Computed values

Task: estimate the transition-state theory on rev-vdW-DF2//r2SCAN+rVV10 (no better than guessing on published processes) result for the initial uptake of bis(acetylacetonato)dioxomolybdenum after the inhibitor bis(dimethylamino)dimethylsilane (100 Pa; a full layer wherever it stays) on bare Mo(110) vs. amorphous Si₃N₄, NH₂ and NH densities 4.3 and 4.3 nm⁻² (gas-phase precursor at a pressure of 10 Pa) (remark: this method missed its lab check on sticking probabilities; first steps on ideal surfaces, not a film's selectivity; one patch of a glass that a learned potential made; the slab has a lower form; this approach missed its lab check on selectivity; uptake on Mo(110) may be too high; uptake on Si3N4 may be too low).
Answer: base-10 logarithm of the uptake rate on Mo(110) relative to Si₃N₄ at 150 °C -4.4, base-10 logarithm of the uptake rate on Mo(110) relative to Si₃N₄ at 250 °C -4.0 and base-10 logarithm of the uptake rate on Mo(110) relative to Si₃N₄ at 350 °C -3.7

Q: What does B3LYP-D4/C-PCM give for the second intermediate in the aqueous cleavage of the Si-N bond of Si(NH2)2F-NHSiH3 (a cluster model of silicon nitride) by two HF (3 further explicit waters, etchant at 1 mol/L, its parts already together, associative path; at this point: adduct)?
A: The Si-N bond distance (bond to the leaving group) is 1.704 Å.

Q: What does ωB97M-V//ωB97X-D3(BJ) give for the gas-phase dissociation As(OEt)2⁻ → As(OEt)⁻ + OEt (remark: not checked against measurements; a structure keeps a stray imaginary mode)?
A: The fragmentation energy at 0 K is 3.08 eV.

Task: estimate the LAK on r2SCAN geometries result for an O atom (bonded to 2 In and 1 Ga; 3.92 Å from the defect) at an O vacancy (charge +2; the missing O was bonded to 3 In; nearest metals In at 2.3 Å, In at 2.4 Å, In at 2.5 Å, In at 2.8 Å and Ga at 3.7 Å) in amorphous In-Ga-O with In:Ga = 3:1 (remark: such values missed their lab check; a learned potential made the glass).
Answer: ¹⁷O C_Q -3.82 MHz

Task: estimate the HSE06//r2SCAN+rVV10 result for an originally bare rutile-type TiO₂(110) slab with 0.9 O nm⁻² removed and 2 Cl added in place of each (surface unit cell of 1.15 nm²) (remark: a rebuilt layer, which a real surface needn't reach; sensitive to the slab's thickness).
Answer: ΔE_vac vs. the unmodified surface (referenced to the potential deep in the slab) 0.41 eV

Q: What does B2GP-PLYP-D3(BJ)//ωB97X-D3(BJ) give for gaseous OsCl4 (name: osmium tetrachloride) (remark: not checked against measurements; a ground state's spin is unsure)?
A: The vertical IP is 9.67 eV, the adiabatic IE is 8.73 eV, the EA (vertical) is 3.58 eV and the adiabatic electron affinity EA_ad is 4.02 eV.

Task: estimate the HSE06-D3(BJ)//r2SCAN+rVV10 result for the reaction O-H* + Ru(tmm)(CO)3 → O-Ru(CO)3(tmm·H)* (Ru(tmm)(CO)3 = tricarbonyl(trimethylenemethane)ruthenium) at a full inhibitor layer of butanethiol (bound by BuSH + OH* → C4H9S* + H2O; 3.3 per nm²) on amorphous HfO2 with 6.7 OH per nm² (1.19 nm² cell) (remark: not checked against measurements; one patch of a glass that a learned potential made).
Answer: ΔE_r for forming the adsorbed products from the non-interacting reactants 1.02 eV

Q: What does r2SCAN + Boltzmann transport with a constant mean free path give for MnP-type WP in Pnma (r2SCAN-relaxed structure, b < a < c) (remark: not checked against measurements)?
A: The relative resistivity change in a transverse magnetic field (orbital effect, averaged over three axes, B times mean free path of 100 T nm) is 0.92 %, the relative resistivity change in a transverse magnetic field (orbital effect, averaged over three axes, B times mean free path of 1000 T nm) is 29 %, the ordinary (orbital) longitudinal magnetoresistance averaged over three axes at a field–mean-free-path product of 100 T nm is 0.49 % and the ordinary (orbital) longitudinal magnetoresistance averaged over three axes at a field–mean-free-path product of 1000 T nm is 11 %.